Computed values

Calculations on Y6Sn2ON in Fm-3m with r2SCAN meta-GGA yield an interband contribution to ε2 at 0.5 eV of 10, an interband contribution to ε2 at 0.75 eV of 15, an interband contribution to ε2 at 1 eV of 25, an interband contribution to ε2 at 1.25 eV of 26, an interband contribution to ε2 at 1.5 eV of 19 and an interband contribution to ε2 at 2 eV of 4.8. With r2SCAN meta-GGA, we obtain for monoclinic AgF8Zn3 in Cm a n(Ag 4d) per atom summed over filled states of 9.3, an occupied Ag 4d band center relative to the valence band maximum of -2.16 eV, a n(Zn 3d) per atom summed over filled states of 9.9, an occupied Zn 3d band center relative to the valence band maximum of -3.21 eV, a n(F 2p) per atom summed over filled states of 5.7 and an occupied F 2p band center relative to the valence band maximum of -2.91 eV.